Calculated properties

AM05 predicts that Lu1 N2 Zr1 (P4/mmm) has an elastic Debye temperature of 592.7 K. PBEsol gives Hg1 Mg1 S2 (Cm) a hole mass (harmonic mean over directions) of 0.390 m_e. PBEsol predicts that O3 Pb1 Ti1 (Amm2) has a mean electron effective mass of 0.82 m_e. LDA predicts that As2 Fe1 V1 (Pmc21) (moments aligned in the same direction) has a density of states within about 0.4 eV of the Fermi level of 0.897 states/eV per atom, a spin polarisation near the Fermi level of -15.03 % and a largest spin moment on one atom of 0.918 μB. rVV10 gives TiNb3S4Se4 (P3m1) (at 3 GPa) a volume of 20.3 Å³/atom. WC gives Au1 B1 Ge1 S4 (I-4) a computed smallest direct gap of 1.482 eV. vdW-DF-cx gives Ga1 Ir7 (Fm-3m) (remark: doubtful) a density of states within about 0.2 eV of the Fermi level of 0.807 states/eV per atom. r²SCAN gives S3 Sr1 (Aea2) (+1.2% (001) biaxial strain) a hole mass (harmonic mean over directions) of 0.744 m_e, an energy relative to the unstrained cell of 1.190 meV/atom and a mean in-plane stress, positive in tension of 0.708 GPa. HSE06 gives Co2 O3 Sr1 (Cmmm) ([001], [010] shear strain component = +1.12%) (remark: doubtful) a largest spin moment on one atom of 0.935 μB. HSE06 predicts that Rb2 Sb2 Se3 Te1 (P1) has a computed band gap of 1.97 eV. SevenNet-0 (machine-learned potential) predicts that Ba2 O6 Pb1 Zr1 (C2/m) has a bulk modulus of 124 GPa. CAM-B3LYP+SOC predicts that Sc4Al3N7 (R3m) has a computed smallest direct gap of 5.480 eV. r²SCAN gives Ga1 Ni3 Pt2 (Cmmm) a density of 13.94 g/cm³, a mean distance to the nearest neighbour of 2.575 Å, a lattice constant a of 3.738 Å, a lattice constant b of 11.13 Å, a lattice constant c of 3.642 Å and a mean distance from the Pt site to its 12 nearest neighbours of 2.622 Å. r²SCAN predicts that Sr2CaLaNi8 (R3m) (at 4 GPa) has a density of states within about 0.4 eV of the Fermi level of 0.691 states/eV per atom. OFR2 predicts that Cu2 Ta1 (Fd-3m) (+1.6% (110) biaxial strain) has a density of states within about 0.2 eV of the Fermi level of 1.799 states/eV per atom. GLLB-SC predicts that Ga2 In4 S1 Se5 (P3m1) (at p = 8 GPa) (remark: doubtful) has a mean electron effective mass of 0.34 m_e.